Simulation summary

Q: What does transition-state theory on optB88-vdW//r2SCAN+rVV10 give for the reaction Hf(NO3)4 → Hf(NO3)3* + NO3* on Mo native oxide, modeled as a-MoO3 with 4.1 OH/nm² (1.46 nm² surface unit cell, gas-phase pressure of 10 Pa) (remark: r2SCAN+rVV10 missed its lab check on sticking probabilities; a higher saddle may lie on the way; an unconfirmed saddle; an upper limit; one patch of a glass that a learned potential made; with estimated vibrations)?
A: The log10 of the forward rate constant from the adsorbed state (s⁻¹) at 250 °C is 0.5.

Q: What does transition-state theory on optB88-vdW//r2SCAN+rVV10 give for the reaction MoCp2H2 → C10H11Mo* + H* (by C-H scission, with further changes of bonds; MoCp2H2 = bis(cyclopentadienyl)dihydridomolybdenum) on clean (001) surface of C54-type TiSi2 (1.57 nm² surface unit cell, gas-phase pressure of 10 Pa) (remark: r2SCAN+rVV10 missed its lab check on sticking probabilities; a higher saddle may lie on the way; the adsorbed molecule has a nearly broken bond; the slab has a lower form; with estimated vibrations)?
A: The log10 of the forward rate constant from the adsorbed state (s⁻¹) at 250 °C is 10.3.

Q: What does transition-state theory on rev-vdW-DF2//r2SCAN+rVV10 give for the reaction [C2H5S]* + HfCp(NMe2)3 → NMe2* + [C2H5S]Hf(C5H5)(NMe2)2 (HfCp(NMe2)3 = (cyclopentadienyl)tris(dimethylamido)hafnium) at a full inhibitor layer of ethanethiol (bound by EtSH → C2H5S* + ½ H2; 6.3 per nm²) on Ru (0001), bare (1.57 nm² surface unit cell, gas-phase pressure of 10 Pa) (remark: not checked against measurements; a structure isn't fully relaxed; an inhibitor lifts off the surface, over an unknown barrier; from a constrained structure, not a true saddle; with estimated vibrations)?
A: The log10 of the forward rate constant from the adsorbed state (s⁻¹) at 250 °C is -43.4.

Task: estimate the transition-state theory on rev-vdW-DF2//r2SCAN+rVV10 result for the reaction Ru(tmm)(CO)3 → Ru(tmm)(CO)2* + CO (Ru(tmm)(CO)3 = tricarbonyl(trimethylenemethane)ruthenium) at a full inhibitor layer of acetic acid (bound by AcOH + NH2* → C2H3O2* + NH3; 4.3 per nm²) on a-Si3N4 with an areal density of 4.3 per nm² for NH2 and 4.3 per nm² for NH (1.16 nm² surface unit cell, gas-phase pressure of 10 Pa) (remark: not checked against measurements; a spectator ligand has slipped on or left its metal; from a constrained structure, not a true saddle; its edge-sharing tetrahedra may be unusually reactive; one patch of a glass that a learned potential made; the constraint may raise the top; the slab has a lower form; the true top may be higher; with estimated vibrations).
Answer: log10 of the forward rate constant from the adsorbed state (s⁻¹) at 250 °C -10.4

Q: What does transition-state theory on optB88-vdW//r2SCAN+rVV10 give for the reaction Hf(NMe2)4 → Hf(NMe2)3* + NMe2* (Hf(NMe2)4 = tetrakis(dimethylamido)hafnium) at a full inhibitor layer of acetic acid (bound by AcOH → C2H3O2* + ½ H2; 7.4 per nm²) on W (110), bare (1.48 nm² surface unit cell, gas-phase pressure of 10 Pa) (remark: not checked against measurements; from a constrained structure, not a true saddle; the inhibitors move aside, over an unknown barrier; with estimated vibrations)?
A: The log10 of the forward rate constant from the adsorbed state (s⁻¹) at 250 °C is -55.0.

Q: What does transition-state theory on HSE06-D3(BJ)//r2SCAN+rVV10 give for the reaction HfCp2Cl2 → Hf(C5H5)2Cl* + Cl* (HfCp2Cl2 = dichlorobis(cyclopentadienyl)hafnium) on amorphous HfO2 with 6.7 OH/nm² (1.19 nm² surface unit cell, gas-phase pressure of 10 Pa) (remark: r2SCAN+rVV10 missed its lab check on sticking probabilities; a lower path may exist; one patch of a glass that a learned potential made)?
A: The log10 of the forward rate constant from the adsorbed state (s⁻¹) at 250 °C is 4.7.

Task: estimate the transition-state theory on optB88-vdW//r2SCAN+rVV10 result for the reaction butanal → C4H7O* + H* (by C-H scission) on amorphous WO3 with 4.1 OH/nm² (model of the native oxide on W) (1.46 nm² surface unit cell, gas-phase pressure of 10 Pa) (remark: r2SCAN+rVV10 missed its lab check on sticking probabilities; a higher saddle may lie on the way; an unconfirmed saddle; its electronic state is in doubt; one patch of a glass that a learned potential made; with estimated vibrations).
Answer: log10 of the forward rate constant from the adsorbed state (s⁻¹) at 250 °C -10.8

Task: estimate the transition-state theory on rev-vdW-DF2//r2SCAN+rVV10 result for the reaction PhSH → SH* + C6H5* (PhSH = benzenethiol) on TiN (100), bare (1.16 nm² surface unit cell, gas-phase pressure of 10 Pa) (remark: this method missed its lab check on sticking probabilities; with estimated vibrations).
Answer: log10 of the forward rate constant from the adsorbed state (s⁻¹) at 250 °C 5.0

Q: What does transition-state theory on optB88-vdW//r2SCAN+rVV10 give for the reaction [C4H10N]* + MoO2Cl2 → Cl* + [C4H10N]MoO2Cl* at a full inhibitor layer of butylamine (bound by BuNH2 → C4H10N* + ½ H2; 5.9 per nm²), less one molecule per cell, on Mo (110), bare (1.54 nm² surface unit cell, gas-phase pressure of 10 Pa) (remark: not checked against measurements; from a constrained structure, not a true saddle; the adsorbed precursor is ionized, so this holds only at about one per cell; the top may be a constrained point on the way into the layer; with estimated vibrations)?
A: The log10 of the forward rate constant from the adsorbed state (s⁻¹) at 400 °C is 4.1.

Task: estimate the transition-state theory on optB88-vdW//r2SCAN+rVV10 result for the reaction C4H12NSi* + H2O → C4H13NOSi + H* at a full inhibitor layer of bis(dimethylamino)dimethylsilane (bound by SiMe2(NMe2)2 + H* → SiC4H12N* + C2H7N; 2.0 per nm²) on amorphous TiO2 with 4.1 OH per nm² (1.46 nm² cell, gas at 10 Pa) (remark: r2SCAN+rVV10 missed its lab check on layers' densities and losses; one patch of a glass that a learned potential made; with estimated vibrations).
Answer: log10 of the forward rate constant from the adsorbed state (s⁻¹) at 250 °C 1.3

Q: What does transition-state theory on rev-vdW-DF2//r2SCAN+rVV10 give for the reaction O-H* + HfCpCl3 → O-Hf(C5H5)Cl2* + HCl (HfCpCl3 = trichloro(cyclopentadienyl)hafnium) at a full inhibitor layer of acetic acid (bound by AcOH + OH* → C2H3O2* + H2O; 3.4 per nm²) on amorphous SiO2 with 4.1 OH/nm² (1.45 nm² surface unit cell, gas-phase pressure of 10 Pa) (remark: not checked against measurements; an unconfirmed saddle; one patch of a glass that a learned potential made; the slab has a lower form; with estimated vibrations)?
A: The log10 of the forward rate constant from the adsorbed state (s⁻¹) at 250 °C is -1.8.

Q: What does transition-state theory on optB88-vdW//r2SCAN+rVV10 give for the reaction Hf(NMe2)4 → Hf(NMe2)3* + NMe2* (Hf(NMe2)4 = tetrakis(dimethylamido)hafnium) at a full inhibitor layer of hexafluoroacetylacetone (enol) (bound by Hhfac → C5HO2F6* + ½ H2; 2.7 per nm²), less one molecule per cell, on bare Cu(111) (1.48 nm² cell, gas at 10 Pa) (remark: not checked against measurements; the inhibitors move aside, over an unknown barrier; with estimated vibrations)?
A: The log10 of the forward rate constant from the adsorbed state (s⁻¹) at 250 °C is -7.9.

Task: estimate the transition-state theory on optB88-vdW//r2SCAN+rVV10 result for the reaction Ru(EtCp)* + H2 → RuH(EtCp)* + H* (with that H on an atom that held the fragment) on hydroxylated monoclinic ZrO2(-111), with 4.5 bridging OH per nm², carrying the product of O-H* + Ru(EtCp)2 → O-Ru(EtCp)* + EtCpH (1.33 nm² surface unit cell, gas-phase pressure of 10 Pa) (remark: not checked against measurements; the precursor's own reaction is doubtful).
Answer: log10 of the forward rate constant from the adsorbed state (s⁻¹) at 250 °C 7.7

Task: estimate the transition-state theory on HSE06-D3(BJ)//r2SCAN+rVV10 result for the reaction Si-H* + MoCl5 → Si-MoCl4* + HCl at a full inhibitor layer of butylphosphonic acid (bound by BuPO3H2 + H* → PC4H10O3* + H2; 5.1 per nm²) on Si(100)-(2×1):H with one H per dimer atom (1.18 nm² surface unit cell, gas-phase pressure of 10 Pa) (remark: not checked against measurements; a surface atom is drawn up, over an unknown barrier; from a constrained structure, not a true saddle; its electronic state is in doubt; other bonds change too; with estimated vibrations).
Answer: log10 of the forward rate constant from the adsorbed state (s⁻¹) at 400 °C -16.4

Task: estimate the transition-state theory on HSE06-D3(BJ)//r2SCAN+rVV10 result for the reaction Mo(CO)6 → Mo(CO)5* + CO at a full inhibitor layer of hexanethiol (bound by HexSH + OH* → C6H13S* + H2O; 4.5 per nm²), less one molecule per cell, on amorphous Al2O3 with 7.2 OH/nm² (1.11 nm² surface unit cell, gas-phase pressure of 10 Pa) (remark: not checked against measurements; from a constrained structure, not a true saddle; one patch of a glass that a learned potential made; the slab has a lower form; with estimated vibrations).
Answer: log10 of the forward rate constant from the adsorbed state (s⁻¹) at 250 °C -13.7

Task: estimate the transition-state theory on optB88-vdW//r2SCAN+rVV10 result for the reaction BuSH → C4H9S* + H* (by C-H scission; BuSH = butanethiol) on bare Pnma-NiSi(010) (b < a, c) (1.13 nm² surface unit cell, gas-phase pressure of 10 Pa) (remark: r2SCAN+rVV10 missed its lab check on sticking probabilities; the slab has a lower form; with estimated vibrations).
Answer: log10 of the forward rate constant from the adsorbed state (s⁻¹) at 250 °C 2.6

Q: What does transition-state theory on HSE06-D3(BJ)//r2SCAN+rVV10 give for the reaction Hf(NMe2)4 → HfC8H24N4(H)* (in which the surface's O-H bond parts, with what it took from the surface in brackets; Hf(NMe2)4 = tetrakis(dimethylamido)hafnium) on a-Si2N2O surface with 1.7 NH2 nm⁻², 3.4 OH nm⁻² and 3.4 NH nm⁻² (1.18 nm² surface unit cell, gas-phase pressure of 10 Pa) (remark: r2SCAN+rVV10 missed its lab check on sticking probabilities; crowded by its periodic images; from a constrained structure, not a true saddle; its edge-sharing tetrahedra may be unusually reactive; one patch of a glass that a learned potential made; the adsorbed molecule has a nearly broken bond; the slab has a lower form; with estimated vibrations)?
A: The log10 of the forward rate constant from the adsorbed state (s⁻¹) at 250 °C is 11.0.